DFT results

According to HSE06 hybrid DFT, Sm2SnS5 (space group Pbam) (remark: 4f levels left out) has a theoretical band gap E<sub>g</sub> of 0.75 eV.
According to HSE06 hybrid DFT, RbTlSn2Se6 (space group P1) has a theoretical band gap E<sub>g</sub> of 1.92 eV.
At the DFT (PBE) level, cesium terbium cadmium telluride (CsTbCdTe<sub>3</sub>) (space group Cmcm) (remark: 4f levels left out) shows a theoretical band gap E<sub>g</sub> of 1.55 eV.
According to r2SCAN meta-GGA, the Ti-Pb-Bi compound Ti<sub>2</sub>PbBi (space group P-6m2) has a theoretical band gap E<sub>g</sub> of 0.00 eV.